Simulation summary

## AlEt3 adsorbed on Ir(111), with a quarter layer of O in fcc hollows (2×2), molecular adsorbate, areal density 0.98 nm⁻²
r2SCAN+rVV10 results
remark: at best metastable, as a reacted form is lower in r2SCAN+rVV10
shortest bond from adsorbate H to surface Ir: 1.93 Å
shortest bond from adsorbate Al to surface O: 1.86 Å
largest change in C-H bond length on adsorption: 0.060 Å
largest change in Al-C bond length on adsorption: 0.041 Å
largest change in C-C bond length on adsorption: -0.025 Å